crystal  symmetry  case  method  remark  Arrhenius activation energy at 300 °C of the net-transport (not tracer) diffusivity of W (in the basal plane) [eV]  log10 of the net-transport (not tracer) diffusivity of W in cm²/s at 100 °C (in the basal plane)  log10 of the net-transport (not tracer) diffusivity of W in cm²/s at 300 °C (in the basal plane)  log10 of the net-transport (not tracer) diffusivity of W in cm²/s at 400 °C (in the basal plane)
WSi2  I4/mmm  stoichiometric crystal  RPBE + transition-state theory with r2SCAN vibrations  the same calculation in r2SCAN missed its lab check on diffusion in compounds; may not be converged with the cell's size; a lower path may exist  5.92  -79.0  -51.1  -43.4